Within hybrid DFT (HSE06), cobalt at an interstitial site (Co_i) in rhombohedral barium titanium oxide (Δμi = 0 for all elements, relative to the elemental phases) (remark: a lower state may be missing; a hybrid suits this metal reservoir poorly; not checked against measurements) is found to have a defect formation enthalpy with the Fermi energy at midgap of 1.44 eV, a stable charge state q at midgap EF of 2 e, a formation energy (charge +3, Fermi level at VBM) of -4.55 eV, a formation energy (charge +2, Fermi level at VBM) of -2.72 eV, a formation energy (charge +1, Fermi level at VBM) of 0.42 eV and a formation energy (charge -1, Fermi level at VBM) of 7.64 eV. Within RPBE, Ti at the coincidence interface of Rh(111) with Ti(0001) (one solute atom per 1.00 nm², matched at 16:13 surface cells, rotated by 13.9°, Ti strained by 1.6% and 1.6%) (remark: the same calculation in r2SCAN missed its lab check; an idealized interface, with no sites tried inside the Ti; the conductor would break within itself first) is found to have a solute-induced change in the work of separation per solute atom in the Rice-Wang model, solute on the Ti side after fracture (negative = embrittling) of 3.11 eV. the Al(CH3)2* + CuI* → Al(CH3)2I* + Cu* reaction on the θ phase of CuAl2, (101) surface, Al/Cu-terminated was studied in r²SCAN+rVV10//rev-vdW-DF2 (remark: the same calculation in rev-vdW-DF2 missed its lab check), where its barrier height from the separately adsorbed reactants equals 0.47 eV. The nitrogen–nitrogen complex (N_O–N_O) in anatase titania (charge -1, spin 1/2, about C1 symmetry, nucleus: O with 3 Ti at 1.89 to 2.02 Å, 2.8 Å from the atom with the most spin) was studied in hybrid DFT (HSE06) (remark: this charge is never the stable one), where its isotropic part of the ¹⁷O hyperfine tensor equals -9.07 MHz, its ¹⁷O anisotropic hfi parameter (A∥ − a)/2 equals -3.47 MHz, its nuclear quadrupole coupling constant of ¹⁷O equals -0.96 MHz, its nuclear quadrupole coupling asymmetry η equals 0.54, its net spin within the atom's Voronoi cell equals 0.020 electrons and its atomic s spin population ρs (PAW sphere) equals 0.001 electrons. Within G0W0@ωB97X-D3(BJ)//ωB97X-D3(BJ), gaseous RhCl(PF3)2 (name: chlorobis(trifluorophosphine)rhodium) (remark: not checked against measurements) is found to have a binding energy of occupied level 13 counted down from the HOMO, degenerate levels counted once of 18.1 eV, a binding energy of occupied level 14 counted down from the HOMO, degenerate levels counted once of 19.2 eV, a binding energy of occupied level 15 counted down from the HOMO, degenerate levels counted once of 19.7 eV, a binding energy of occupied level 16 counted down from the HOMO, degenerate levels counted once of 20.2 eV, a binding energy of occupied level 17 counted down from the HOMO, degenerate levels counted once of 23.3 eV and a binding energy of occupied level 18 counted down from the HOMO, degenerate levels counted once of 23.7 eV. The etch step (*N)2(*NH)Si(CF3) + HF(g) → (*N)2(*NH)SiF + CHF3(g) (HF replacing CF3) on (0001) face of beta-Si3N4 carrying 6.0 NH2 and 6.0 NH groups per square nanometer (cell area 1.50 nm²) was studied in HSE06-D3(BJ)//r²SCAN+rVV10 with a CCSD(T) cluster correction (remark: r2SCAN+rVV10 missed its lab check on barriers; a higher saddle may lie on the way; a lower path may exist), where its E_act (adsorbed reactants → TS) equals 2.92 eV, its transition-state energy minus the sum of the isolated reactant energies equals 2.42 eV and its reverse barrier from the adsorbed products equals 4.56 eV. A surface N atom (bonded to 4 Ta, and to Sn of the adsorbate; 0.3 Å above the adsorbate-free surface's top heavy atom) beside intact adsorbed Sn(NMe2)4 on distorted cubic TaN(100) without adsorbates (adsorption density 0.65 nm⁻²) was studied in r²SCAN on r²SCAN+rVV10 geometries (remark: the thin slab distorts; the surface is metastable, as it has a lower form; at best metastable, as a reacted form is lower), where its net Bader charge of the nitrogen atom in the ground state equals -1.58 e and its Bader charge of N with the core hole (hole charge included) equals -1.37 e. An O atom (neighbours Ga at 1.85 Å (which has 4 O), Zn at 1.93 Å (4 O), Zn at 2.08 Å (4 O); 2.67 Å from the defect) at interstitial H (charge -1; as H on metal; nearest metals Zn at 1.6 Å, Zn at 1.7 Å, Zn at 2.8 Å, Zn at 3.1 Å and Zn at 3.2 Å) in amorphous Ga-Zn mixed oxide with a molar Ga-to-Zn ratio of 1:5 was studied in DFT (r2SCAN) (remark: such values missed their lab check; a learned potential made the glass; usually not the lowest form at this charge; includes a lasting rearrangement of the glass), where its C_Q(¹⁷O) equals 5.43 MHz and its asymmetry parameter of the nuclear quadrupole interaction equals 0.72. RuO4 on Ru(10-15) with 14.8 preadsorbed H atoms per nm² (supercell area of 1.35 nm²) was studied in rev-vdW-DF2 (remark: this method missed its lab check on clean surfaces; the layer rearranges into a higher form than its reference, and a lower one may exist; it may split as it lands; the layer has a lower arrangement that the search missed), where its change in adsorption energy relative to the clean surface (positive = weaker binding) equals 2.01 eV. Within PBE0-D3(BJ)//ωB97X-D3(BJ), the ligand-exchange pathway from SiHCl(CH3)2 + Al(CH3)3 to SiH(CH3)3 + Al(CH3)2Cl in the gas phase (remark: not checked against measurements) is found to have an enthalpy of reaction at 298 K of -66.3 kJ/mol. Within PBEsol on rescaled r²SCAN geometries, a freestanding NW (wire axis ∥ [10-10], D = 0.75 nm) of Pt2Al3 [P-3m1] (20-atom Al12Pt8 repeat unit, axial transport at 300 K) (remark: not checked against measurements; partly reconstructed from the ideal cut; a lower structure may have been missed; gapped, so only thermal carriers conduct and the value is very unsure) is found to have a ballistic conductance of 0.457 G₀, a Sharvin conductance per unit area of 0.0812 ×10¹⁵ S/m², a Sharvin conductance per unit area relative to the bulk value of 0.167 and a conductivity ratio σ/σ_bulk assuming equal, constant relaxation times of 0.0284. Within rev-vdW-DF2, the reaction 3 Ni(s) + Al(CH3)3(g) → Ni3Al(s) + 3/4 C(s) + 9/4 CH4(g) (remark: this method missed its lab check, putting depositions too far uphill) is found to have an electronic reaction energy ΔEr of -3.02 eV, a Gibbs free energy of reaction at 200 °C and 1 bar partial pressure of each gas of -3.35 eV, a Gibbs free energy of reaction at 300 °C and 1 bar partial pressure of each gas of -3.42 eV and a Gibbs free energy of reaction at 400 °C and 1 bar partial pressure of each gas of -3.49 eV.